| Compound | System | Functional | Remark | Result |
|---|---|---|---|---|
| P42/nmc-phase HfO2(100) slab between two Ta-terminated TaN(111) contacts held at the same potential | 8 cation planes thick, clamped to the polar phase's lattice, pseudocubic indices, fourfold axis in the plane along the polar phase's long axis, rock-salt TaN strained to fit the film, abrupt single-domain model, at the wider of its two interfaces | r2SCAN+rVV10 | not checked against measurements; an electrode reconstructed; the film reconstructed here | areal number density of film O to electrode Ta contacts 22.9 per nm²; closest O(film)···Ta(electrode) contact 2.09 angstrom; avg. contact length, film O to electrode Ta 2.21 angstrom; areal number density of film Hf to electrode Ta contacts 30.6 per nm²; closest Hf(film)···Ta(electrode) contact 2.86 angstrom; avg. contact length, film Hf to electrode Ta 3.43 angstrom |
| ferroelectric o-phase (Pca21) Hf0.5Zr0.5O2 (001) layer between two grounded Ta-terminated TaN (111) contacts | 8 cation planes thick, ordered alloy, rock-salt TaN strained to fit the film, abrupt single-domain model, polarization counted from cubic fluorite, with 1/2 O removed and 1/2 N added for each outermost cation at its top interface, polarized toward the top interface, at the interface that the polarization points away from | r2SCAN+rVV10 | not checked against measurements; an electrode reconstructed | areal number density of film O to electrode Ta contacts 22.7 per nm²; closest O(film)···Ta(electrode) contact 2.12 angstrom; avg. contact length, film O to electrode Ta 2.18 angstrom; areal number density of film Zr to electrode Ta contacts 13.9 per nm²; closest Zr(film)···Ta(electrode) contact 2.88 angstrom; avg. contact length, film Zr to electrode Ta 3.43 angstrom |